compound, system, method, remark, result
decomposition of surface-bound BHOC(CH3)(CHC(CH3)(O)) to adsorbed acetylacetonate and adsorbed BH on copper (111), acac: acetylacetonate, RPBE//rev-vdW-DF2, -, transition-state energy relative to the adsorbed reactant 1.01 eV
vacuum-separated Hf0.5Zr0.5O2 (011) slab containing 8 cation planes and constructed from the non-centrosymmetric orthorhombic structure (space group Pca2_1), "polar axis c, Hf and Zr in alternate planes, with 1 × (O replaced by NH) on each face per 37 Å² cell, faces named by its polarization as cut", one-shot HSE06 on r²SCAN+rVV10 orbitals and geometries, "not checked against measurements; the film left that phase as it relaxed, and what it became depends on the search; rough, as the bare film leaves this phase", "reaction energy relative to the bare film per O replaced by NH, with NH3 consumed and H2O released (negative if favorable) 1.149 eV"
clean In0.5Ga0.5As(110) surface, "reaction PH3(g) → PH2* + H* (dissociative adsorption; PH2 goes to the Ga atom and H to the As atom) at two bonded surface atoms (bare Ga and bare As), 1.46 nm² supercell", transition-state theory on ωB97M-V//r²SCAN+rVV10, r2SCAN+rVV10 missed its lab check on barriers; one random arrangement of the alloy, log10 of the reaction rate per free site in s⁻¹ from the gas at 1 Torr and 400 °C -4.4; log10 of the reaction rate per free site in s⁻¹ from the gas at 1 Torr and 550 °C -3.1; log10 of the reaction rate per free site in s⁻¹ from the gas at 1 Torr and 700 °C -2.1; common logarithm of the rate constant in s⁻¹ for the adsorbed reactant to cross the barrier at 400 °C 0.8; common logarithm of the rate constant in s⁻¹ for the adsorbed reactant to cross the barrier at 550 °C 2.9; common logarithm of the rate constant in s⁻¹ for the adsorbed reactant to cross the barrier at 700 °C 4.4
Mo(NH3)(PF3)2* → Mo(NH2)(PF3)2* + H* on the Mo/N-terminated β-Mo2N(001) surface, -, r²SCAN+rVV10//rev-vdW-DF2, this method puts whole depositions too far uphill, reaction energy with each species adsorbed separately -0.66 eV
clean Si(100)-p(2×2) surface with asymmetric dimers, "C atom (bonded to O and Mo, and to Si of the surface) of intact adsorbed Mo(CO)6, surface coverage 0.85 nm⁻²", r²SCAN on r²SCAN+rVV10 geometries, "at best metastable, as a reacted form is lower; less sure, as electrons probably drifted into a level that the hole pulls down", "C Bader charge (core-hole state, incl. hole charge) -0.56 e; Bader electron gain ΔN of the adsorbate in response to core ionization (overestimates the transferred charge) 0.46"
"Hf(OiPr)4 adsorbed on hydroxylated monoclinic HfO2(-111), with 2.3 terminal OH and 2.3 bridging OH per nm²", "molecular adsorption, coverage 0.57 nm⁻²", ωB97M-V//r²SCAN+rVV10, "not checked against measurements; counts from the monomer, though the vapour can be largely dimers", adsorbate binding energy E_b (more negative = stronger binding) -4.49 eV
hydrogenated amorphous silicon carbon nitride (SiCN:H) with 39 at.% H (model composition Si36N22C28H54), "reaction Si-CH3 + H2S → Si-SH + CH4 of one molecule with one Si-CH3 bond, attack at the Si of one SiN2C2 unit, 1.86 Å bond taken as typical, leaving C attached to 3 H and 1 Si at 110°, 111° and 112° to this bond", r²SCAN on r²SCAN+rVV10 geometries, not checked against measurements; the glass is a bond-switching model, initial-state energy (molecule next to the bond) referenced to the free gas and the bare glass 0.09 eV
an interstitial O2 molecule in amorphous In-Ga-Zn oxide (In:Ga:Zn = 1:3:6), "at a site beside a void where it rests at charge 0 as a triplet O2 molecule, with O bonded to no metal, and O bonded to no metal, Fermi level at the conduction band minimum, against O2 gas", HISS, "a learned potential made the glass; not checked against measurements, and a related check on crystals missed; without dispersion; one site in one model", formation energy of the defect in the 0 charge state 0.49 eV; formation energy of the defect in the -1 charge state -0.24 eV; formation energy of the defect in the -2 charge state -1.28 eV
gas-phase reaction BH2(NEt2) → BH2(NHEt) + C2H4, -, transition-state theory on ωB97M(2)//PBE0-D3(BJ), not checked against measurements, "log10 of the first-order rate coefficient at the high-pressure limit, in s⁻¹, at 200 °C -26.6; log10 of the first-order rate coefficient at the high-pressure limit, in s⁻¹, at 300 °C -19.4; log10 of the first-order rate coefficient at the high-pressure limit, in s⁻¹, at 400 °C -14.3"
polar Pca2₁ phase of Hf0.5Zr0.5O2 with 6.25 cat.% Ge, "(111) film, ε_xx = ε_yy = 0%, single SQS cell (Hf15Zr15Ge2O64)", PBEsol, not checked against measurements, lattice constant a 5.274 Å; lattice constant b 5.006 Å; c-axis length 5.038 Å
hydrogenated amorphous silicon carbonitride (SiCN:H) with 21% H (modelled as Si46N32C26H28), one N2 molecule, r²SCAN+rVV10, "not checked against measurements; the glass is a bond-switching model; for the intact gas, which may also react with the glass; may be too low, as a cell with no path isn't counted; in some cells the gas only turns or shifts at the saddle, or the gas is partly an ion, which semilocal DFT favours, or counted from a lower form of the glass, or the top is approximate, as no saddle converged", "diffusion energy barrier ΔE_diff (top of the easiest pathway through the glass, with the lowest-energy site as zero), median value for 4 cells 2.08 eV; ZPVE-corrected diffusion energy barrier (top of the easiest percolation path through the glass, lowest-energy site taken as zero, median over 4 cells) 2.11 eV"
CaF2(111) facet, "reaction CaCl* + F* + SiCl4(g) → CaCl2* + SiFCl3(g) at a top Ca atom (originally bonded to 7 F), 1.52 nm² supercell", r²SCAN+rVV10, not checked against measurements, reaction energy for uptake of the ligand -0.64 eV
amorphous indium gallium zinc oxide with an atomic ratio of In:Ga:Zn = 10:1:1, "In atom (bonded to 6 O; to 7 O without the defect; 2.31 Å from the defect) at an O vacancy (charge +2; the missing O was bonded to 3 In and 1 Zn; nearest metals Zn at 2.1 Å, In at 2.2 Å, In at 2.3 Å, In at 2.3 Å and Ga at 3.4 Å)", r²SCAN, "such values missed their lab check, which had only other elements; a learned potential made the glass", ¹¹⁵In C_Q 112 MHz; electric field gradient asymmetry parameter 0.79
isolated He⁰–Tl⁰ atom pair, "lowest-lying state found, rV(r)/(Z_1Z_2) in atomic units", scalar-relativistic r²SCAN, "not checked against measurements; lacks spin-orbit coupling, which matters here", screening function at r = 0.6 Å 0.0421; screening function at r = 0.7 Å 0.0300; screening function at r = 0.8 Å 0.0218; screening function at r = 0.9 Å 0.0160; screening function at r = 1 Å 0.0117; screening function at r = 1.1 Å 0.00857
CH3N(CH3)CH2C(CH3)O adsorbed on Ni-terminated δ-Ni2Si(100) (axes b < a < c), -, detailed balance with unit sticking on r²SCAN+rVV10//rev-vdW-DF2, the same calculation in rev-vdW-DF2 missed its lab check on binding energies, base-10 logarithm of the desorption rate constant in s⁻¹ at 200 °C -4.2; base-10 logarithm of the desorption rate constant in s⁻¹ at 300 °C 0.0; base-10 logarithm of the desorption rate constant in s⁻¹ at 400 °C 2.9
vacuum-separated ZrO2 (111) slab containing 2 cation planes and constructed from the non-centrosymmetric orthorhombic structure (space group Pca2_1), "polar along c, unpassivated, lateral cell optimized, areas and face polarities as cut", HSE06 on r²SCAN+rVV10 geometries, "not checked against measurements; the film left that phase as it relaxed, and what it became depends on the search; the k-mesh can miss a band edge", ionization energy (IE) of the surface toward which the polarization points 8.17 eV; ionization energy (IE) at the face with negative polarization charge 8.54 eV; electron affinity of the positive polar surface 2.42 eV; EA of the negatively polarized surface 2.79 eV; computed band-gap energy (counting any surface states) 5.75 eV
bare TiN(100), "(diethylamino)trimethylsilane adsorbed, 1.16 nm² cell", rev-vdW-DF2//r²SCAN+rVV10, not checked against measurements, E_ads of the molecule (negative = bound) -0.79 eV
gas-phase dissociative ionization e⁻ + MnCpF → MnCp + F⁺ + 2 e⁻, -, r²SCAN-D4//ωB97X-D3(BJ), not checked against measurements, "E_th (thermochemical, 0 K) 22.91 eV"
the reaction SiF* → F* + Si* on Si-terminated tetragonal MoSi2(112), -, harmonic transition-state theory on r²SCAN+rVV10//rev-vdW-DF2, the same calculation in rev-vdW-DF2 missed its lab check on barriers; the surface itself rearranges, log₁₀ of the forward rate constant k_f (s⁻¹) at 200 °C 3.6; log₁₀ of the forward rate constant k_f (s⁻¹) at 300 °C 5.3; log₁₀ of the forward rate constant k_f (s⁻¹) at 400 °C 6.4; log10 of the backward rate constant in site⁻¹ s⁻¹ at 300 °C and unit coverages -0.2
beta-silicon nitride, "O–Mg complex (O(N)–Mg(Si)), charge 0, spin 1/2, on the N site with 3 Si at a mean 1.74 Å, about C1 symmetry, nucleus: N with 3 Si at 1.74 to 1.77 Å, 2.85 Å from the atom with the most spin", r²SCAN on HSE06 geometries, in a test radical the isotropic part was over 25% off the all-electron value, a_iso(¹⁴N) 8.53 MHz; dipolar hyperfine coupling T of ¹⁴N (A∥ = A_iso + 2T) 5.83 MHz
"surface of dried amorphous SiO2, with exposed Si atoms under strain and 1.4 free OH per square nanometre", "surface O atom (bonded to Si, and to Xe of the adsorbate; 0.8 Å below the adsorbate-free surface's top heavy atom) beside reacted XeF2 (split into FXe (on O) and F (on Si)), surface coverage 0.69 nm⁻²", r²SCAN on r²SCAN+rVV10 geometries, "one small patch, and a learned potential made the glass; the surface is metastable, as it has a lower form; other products may be lower", "ground-state q_Bader(O) -1.29 e; O Bader charge (core-hole state, incl. hole charge) -0.79 e"
one fluorine atom incorporated on the aluminum sublattice of RuAl at 2.1 Å below the Al/Ru-terminated (110) face, -, rev-vdW-DF2, this method missed its lab check on pure metals, "energy to replace one aluminum atom with fluorine, referred to gaseous HF less half a molecule of H2 and to solid aluminum 5.40 eV; seg. energy (ref. like site at depth 4.2 Å, negative favors this site) -0.26 eV"
SiH adsorbed on Si-terminated PtSi(011) (axes b < a < c), -, rev-vdW-DF2, -, "net QTAIM charge on the adsorbate 0.57 e; ΔWF on adsorption, 1.58 nm² per adsorbate -0.12 eV; maximum harmonic vibrational wavenumber of the adsorbate 2068 cm⁻¹"
O interstitial in low-density amorphous InGaZnO4 (5.24 g/cm³), mean value over the sites, r²SCAN, "a learned potential made the glass; not checked against measurements, and a related check on crystals missed; the RPA puts such levels lower in energy", (−2/0) CTL below the CBM 0.90 eV